[rev-vdW-DF2 with HSE06 band edges] rhombohedral ZnInGaO4 [#160], zirconium atom occupying a gallium lattice site, each chemical potential set to the energy per atom of the pure element (remark: not checked against measurements): formation energy with the Fermi level at midgap = -4.37 eV, energetically most favorable charge state, Fermi level halfway between VBM and CBM = 1 e
[r²SCAN+rVV10] clean (-111)-oriented slab of monoclinic HfO2, etch step PF3(g) → F (on 1 Hf) + PF2 (on 2 Hf and 1 O) (PF3 breaking its P-F bond), in-plane supercell area: 1.31 nm2 (remark: not checked against measurements): product energy with respect to the separated reactants = -1.49 eV
[optB88-vdW//rev-vdW-DF2] surface reaction CH3CH2OH_ads → CH2CH2OH_ads + H_ads on single-crystal W(110) (remark: not checked against measurements): ΔE_r (each adsorbed species calculated separately) = -0.48 eV
[DD-RSH-CAM] quartz (SiO2) [#154], magnesium atom occupying a silicon lattice site (remark: this charge state isn't settled): Mg–O nearest-neighbour bond length for charge +3 = 1.92 Å, displacement of Mg from the lattice site in charge state +3 = 2.25 Å, Mg–O nearest-neighbour bond length for charge +1 = 1.78 Å, displacement of Mg from the lattice site in charge state +1 = 0.18 Å, Mg–O nearest-neighbour bond length for charge -1 = 1.82 Å, displacement of Mg from the lattice site in charge state -1 = 0.39 Å
[ωB97M-V//ωB97X-D3(BJ)] gas-phase dissociation Si(OMe)2(OEt)⁺ → Si(OMe)2 + OEt⁺ (rearranged) (remark: not checked against measurements): D(0 K) = 3.00 eV
[LAK] stack of orthorhombic Hf0.5Zr0.5O2 between W(001) electrodes, interface-2 (remark: one small model of the interface; the same calculation in HSE06 failed its lab check): electron Schottky barrier height at the metal/oxide interface = 1.29 eV
[scalar-relativistic ωB97M-V] neutral Na atom interacting with a neutral La atom in vacuum, unrestricted formalism, lowest electronic state obtained (remark: unlike r2SCAN's): number of unpaired electrons (n_α − n_β) at r = 0.5 Å = 0.00, number of unpaired electrons (n_α − n_β) at r = 0.8 Å = 2, number of unpaired electrons (n_α − n_β) at r = 0.9 Å = 2, number of unpaired electrons (n_α − n_β) at r = 1 Å = 2, number of unpaired electrons (n_α − n_β) at r = 1.1 Å = 2
[transition-state theory on rev-vdW-DF2//r²SCAN+rVV10] a-Si3N4 slab terminated by NH2 (4.3 nm⁻²) and NH (4.3 nm⁻²), reaction N-H* + HfCl4 → N-HfCl3* + HCl at a full inhibitor layer of acetylacetone (enol) (bound by Hacac + NH2* → C5H7O2* + NH3; 3.4 per nm²), less one molecule per cell,, cell footprint 1.16 nm², gas pressure set to 10 Pa (remark: not checked against measurements; from a constrained structure, not a true saddle; its edge-sharing tetrahedra may be unusually reactive; one patch of a glass that a learned potential made; the separated products may be too high; the slab has a lower form; with estimated vibrations): log10 of the net rate per site in s⁻¹ at 150 °C, for this reaction in the absence of competing ones = -8.2, log10 of the net rate per site in s⁻¹ at 250 °C, for this reaction in the absence of competing ones = -5.2, log10 of the net rate per site in s⁻¹ at 350 °C, for this reaction in the absence of competing ones = -4.1
[r²SCAN+rVV10] P4mm BaTiO3(001) slab between two SrO-terminated SrRuO3(001) electrodes held at the same potential, 25 cation planes thick, ending in TiO2, cubic perovskite SrRuO3 strained to fit the film, abrupt single-domain model, planes counted from the interface that the polarization points away from (remark: not checked against measurements): cation ⟨q_Bader⟩ in cation layer 13 = 2.30 e, cation ⟨q_Bader⟩ in cation layer 14 = 1.56 e, cation ⟨q_Bader⟩ in cation layer 15 = 2.30 e, cation ⟨q_Bader⟩ in cation layer 16 = 1.56 e, cation ⟨q_Bader⟩ in cation layer 17 = 2.30 e, cation ⟨q_Bader⟩ in cation layer 18 = 1.56 e
[r²SCAN+rVV10] Nb(110) with 0.8 F per nm² on its terrace, etch step *NbF4 + *F → NbF5(g) (the Nb is an adatom, and takes F from the terrace), 1.23 nm² cell (remark: other bonds change too): ZPE(TS) − ZPE(IS) = -0.02 eV, zero-point correction to the reaction energy to the separated products = -0.01 eV
[optB88-vdW//rev-vdW-DF2] isomerization of adsorbed cyclo[BBB] to adsorbed open-chain BBB on the (211) surface of rhodium (remark: the same calculation in rev-vdW-DF2 missed its lab check; the saddle has no imaginary mode on a rigid slab; the barrier may be too low, as DFT didn't follow the whole path): forward barrier E_a,fwd, referenced to the adsorbed reactant = 0.05 eV
[HSE06 hybrid DFT] wurtzite GaN [P63mc], vacancy of Ga, charge -2, spin 1/2, about Cs symmetry, nucleus: Ga with 4 N at 1.92 to 1.96 Å, 1.92 Å from the atom with the most spin, mean of 2 alike (remark: the isotropic part lacks core polarization): principal value of A(⁶⁹Ga) closest to zero = -100 MHz, ⁶⁹Ga principal hyperfine coupling constant (second largest in magnitude) = -103 MHz, principal value of A(⁶⁹Ga) with the greatest magnitude = -104 MHz
[rev-vdW-DF2] adlayer of acac on Sc/Si-terminated ScSi(010) (axes c < a < b), 1.16 nm² cell, acac: acetylacetonate (remark: lies above a mixture of thinner and denser layers in rev-vdW-DF2): φ (coverage 1.7 nm⁻²) = 2.69 eV, average net Bader charge on each adsorbate at 1.7 nm^-2 = -0.86 e
[vdW-DF2] thiophene adsorbed on Co(0001), with a full layer of H in fcc hollows, coverage 1.19 per nm², intact (remark: not checked against measurements; at best metastable, as a reacted form is lower in r2SCAN+rVV10): adsorption energy, negative when adsorption is favourable = -0.40 eV
[r²SCAN-D4//PBE0-D3(BJ)] gas-phase reaction MgCp(nPr) → MgCp + nPr (remark: not checked against measurements): bond strength as the dissociation enthalpy at T = 298 K = 218.0 kJ mol⁻¹
[ωB97M-V//r²SCAN+rVV10] amorphous-phase AlF3, reaction AlBr* + 2 F* → Al vacancy + AlF2Br(g) at a top Al atom (originally bonded to 5 F), in-plane supercell area: 1.39 nm2 (remark: not checked against measurements; one site of one small amorphous model): desorption energy of the volatile etch product = 4.09 eV
[rev-vdW-DF2//r²SCAN+rVV10] biaxially strained H-covered Si(001)-(2×1), ε = +3.0%, reaction Si2H6(g) + H* → SiH3* + SiH4(g) (exchange with a surface group; the molecule's Si atom gives one of its own H atoms to the leaving group, and takes the surface's) at a surface Si atom, 2.51 nm² simulation cell (remark: not checked against measurements): E_ads of the unreacted molecule (negative = bound) = -0.39 eV, ΔE_rxn from the separated reactants to the separated products = -0.32 eV, energy of the adsorbed products relative to the separated reactants, before desorption = -0.56 eV, ΔE_des of the gaseous product = 0.24 eV
[r²SCAN+rVV10//rev-vdW-DF2] atomic oxygen adsorbed as a layer on Ir(111), periodic surface cell of 1.03 square nanometres: adsorbate formation energy averaged over the layer, 13.6 nm⁻², with the chemical potential set by O2(g) = -1.42 eV
[rev-vdW-DF2] HI* dissociation to H* and I* on γ-TiAl(110) with Al termination (remark: not checked against measurements): ΔE_r (each adsorbed species calculated separately) = -1.74 eV
[PBEsol ΔSCF on HSE06 geometries] HfO2/SiO2 on Si(110), Si atom (bonded to 3 Si at 2.37 to 2.39 Å; 3.8 Å from the defect's centre; 0.3 Å into the Si from the Si/SiO2 interface at the channel's lower face) at interstitial H (charge -1; 2.3 Å into the amorphous SiO2 from the SiO2/HfO2 interface nearest the channel's lower face) in a stack (remark: atoms' shifts narrowly missed their lab check; one small model of the interface; a bond of the stack has broken; the frozen core made Si's shifts 12% too large in test molecules): Si 2p core-level shift relative to the mean binding energy inside defect-free Si = -1.15 eV, initial-state contribution to the Si 2p core-level shift relative to the mean line position inside the defect-free Si = -1.17 eV, final-state contribution to the Si 2p core-level shift relative to the mean line inside defect-free Si = 0.02 eV
[PBE0-D3(BJ)//ωB97X-D3(BJ)] gas-phase DEA pathway of InBr3(C2H4) with InBr3⁻ as the ionic fragment and C2H4 as the neutral fragment (remark: not checked against measurements): thermodynamic threshold (T = 0 K) = -1.92 eV
[r2SCAN meta-GGA] Sm-substituted polar orthorhombic HfO2 with Sm on 6.25% of cation sites and 1.56% of the O sites vacant to compensate it, fully relaxed, one Hf30Sm2O63 special quasirandom structure (SQS), single-domain, x_1 along the long axis and x_3 along P, with P referenced to fluorite (remark: not checked against measurements): piezoelectric tensor component e33 = -1.34 C/m², piezoelectric tensor component e31 = -1.74 C/m², piezoelectric tensor component e32 = -1.48 C/m², piezoelectric tensor component e15 = -0.30 C/m², piezoelectric tensor component e24 = 0.58 C/m²
[RPBE//rev-vdW-DF2] SiI4 adspecies on the Si termination of Mo3Si(110) (remark: the same calculation in rev-vdW-DF2 missed its lab check; some starts fell apart, so it may be short-lived): surface binding energy of the adsorbate, E_b (negative if bound) = -0.92 eV, ΔE_form with HI, SiH4 and H2 gases as the energy reference = -3.24 eV
[PBEsol + non-self-consistent spin-orbit coupling on rescaled r²SCAN geometries] hexagonal WC [#187] (remark: not checked against measurements): bulk ballistic conductance per unit area along [1-100] at 300 K = 0.298 ×10¹⁵ S/m²